Task: estimate the r²SCAN result for C1 Si7 in P4̄3m, no. 215.
Answer: average volume per atom 17.3 Å³ per atom

Task: estimate the r²SCAN result for the (10-10) surface of Sr3ZnTa2O9 in P-3m1.
Answer: surface energy 1.08 J/m²

Q: What does r²SCAN give for Hf5Si3 in P63/mcm?
A: The formation enthalpy is -0.79 eV/atom.
Measurements on it find a formation enthalpy of -133.5 kcal/mol, or -0.7236 eV/atom (298 K).

Task: estimate the r2SCAN+rVV10 result for S2 Sb2 Te1 in C2/m, no. 12.
Answer: net magnetic moment μ 0.00 μB/atom

Task: estimate the r²SCAN result for the Co1 Cs2 F5(110) surface in Cmmm, no. 65.
Answer: surface energy 0.22 J/m²

Q: What does r²SCAN give for Al1 Cu2 In1 S1 Se3 in P1, no. 1?
A: The formation enthalpy is -0.69 eV/atom.

Task: estimate the r²SCAN result for the Mo1 Tc2 V8(132) surface in C2/m, no. 12.
Answer: surface energy 3.20 J/m²

Q: What does r²SCAN give for Mg1 O4 Ru1 in P2/c, no. 13?
A: The site magnetic moment (max.) is 0.82 μ_B, the net magnetization is 0.00 T and the E(lowest non-FM order) − E(FM) is -55 meV per magnetic atom.

Q: What does r²SCAN give for Ruddlesden–Popper Sr₃Ti₂O₇ in I4/mmm, no. 139?
A: The bulk modulus is 154 GPa.

Q: What does r²SCAN give for Cu2 Li1 P1 S4 in I4̄2m, no. 121?
A: The bulk modulus is 67 GPa.

Task: estimate the r²SCAN result for Ni1 Y3 in Pnma, no. 62.
Answer: bulk modulus 52 GPa

Q: What does derived from the RPA on the spins' coupling (on r2SCAN+U's orbitals) give for Fe1 Na3 O3 in P2₁/c, no. 14?
A: The ΔE_RPA = E(FM) − E(lowest antiparallel order) is 132 meV per magnetic atom.

Task: estimate the r²SCAN result for Ce6 Mg23 Si1 in Fm3̄m, no. 225.
Answer: energy released on N₂ uptake 6.08 eV per molecule and first-step N₂ uptake by mass 3.1 %

Task: estimate the r2SCAN+D4 result for the (13-1) surface of C2F6 in C2/m.
Answer: surface energy 0.07 J/m²

Q: What does r²SCAN give for Sc6Ni2Si in P-62m?
A: The D_calc is 3.96 g/cc, the ΔE vs. competing phases is 107 meV atom⁻¹, the E_coh per atom is 4.60 eV/atom and the D(EF) is 0.90 per eV per atom.

Task: estimate the r²SCAN result for Na4LiH5 in Immm.
Answer: shear modulus of elasticity 23 GPa and elastic modulus 53 GPa

Q: What does r²SCAN give for Al2 B2 Cr1 Mo1 in Amm2, no. 38?
A: The net magnetic moment μ is 0.00 μB/atom.

Q: What does an independent-particle absorption spectrum (r2SCAN+U, shifted to HSE06's gap) give for Hf1 O6 V2 in Pbcn, no. 60 (gap: HSE06, wavelength: 589, thickness: 500)?
A: The calculated energy of the absorption threshold above the fundamental gap is 0.21 eV, the refractive index n (λ = 589 nm) is 2.61 and the double refraction for 589 nm light is 0.326.

Q: What does r2SCAN+rVV10 give for B1 YN?
A: The D_calc is 5.87 g/cc, the ΔE vs. competing phases is -345 meV atom⁻¹ and the E_coh per atom is 6.61 eV/atom.
In experiments on YN (Fm-3m), the density is 5.887 g/cm³ (X-ray) and the cohesive energy is 1197 kJ/mol (heats of formation).

Q: What does r²SCAN give for Al1 Co2 Fe2 in R3̄m, no. 166?
A: The D_calc is 7.34 g/cc, the ΔE vs. competing phases is 40 meV atom⁻¹, the E_coh per atom is 4.76 eV/atom and the D(EF) is 0.41 per eV per atom.

Task: estimate the r²SCAN result for Li1 Sc1 Sn1 in P4/nmm, no. 129.
Answer: formation enthalpy -0.58 eV/atom

Task: estimate the r²SCAN result for Ge2 Ir1 Y2 in C2/m, no. 12.
Answer: net magnetic moment μ 0.00 μB/atom

Q: What does AFQMC on cohesion (with the RPA's size correction) give for As2 Ca1 O6 in P3̄1m, no. 162?
A: The AFQMC cohesive energy is 4.72 eV/atom and the correlation share of E_coh is 50 %.

Q: What does r2SCAN+rVV10 give for C₃H₆ON₂ in I4₁/a, no. 88?
A: The D_calc is 1.55 g/cc, the ΔE vs. competing phases is 110 meV atom⁻¹ and the E_coh per atom is 4.48 eV/atom.

Task: estimate the rev-vdW-DF2 result for CH₂ClF in P2₁, no. 4.
Answer: net magnetic moment μ 0.00 μB/atom

Q: What does G₀W₀@r2SCAN give for O4 Sn1 V1 in Cmmm, no. 65 (start: r²SCAN)?
A: The G₀W₀(r²SCAN) bandgap is 1.46 eV, the smallest direct QP gap between same-spin bands from single-shot GW on r2SCAN is 1.57 eV, the CBM spin splitting (G0W0, r²SCAN starting point) is 0.64 eV and the spin splitting ΔE_VBM (G₀W₀/r²SCAN) is 1.58 eV.

Task: estimate the r2SCAN+U result for olivine-type CaMnSiO₄.
Answer: formation enthalpy -2.99 eV/atom

Task: estimate the HSE06 result for Ba1 Ca1 Si1 in Pnma, no. 62.
Answer: calculated Eg^dir 0.64 eV

Task: estimate the r²SCAN result for C1 In2 Ti4 in I4₁/amd, no. 141.
Answer: shear modulus of elasticity 75 GPa and elastic modulus 188 GPa

Q: What does r²SCAN give for C1 Co3 Dy1 Ni1 in P6/mmm, no. 191?
A: The formation enthalpy is -0.12 eV/atom.

Q: What does r²SCAN give for Hf4ON in P21/c?
A: The net magnetic moment μ is 0.00 μB/atom.

Q: What does r²SCAN give for the (331) surface of Li6O(AsO4)Br in F-43m?
A: The surface energy is 0.67 J/m².